| crystal | theory | remark | adsorption energy (negative if bound) [eV] | formation energy (against NH3(g), CH4(g) and H2(g)) [eV] |
|---|---|---|---|---|
| NHCHCHNH/NiAl(110) with mixed Al/Ni termination | rev-vdW-DF2 | this method missed its lab check | -2.26 | 2.52 |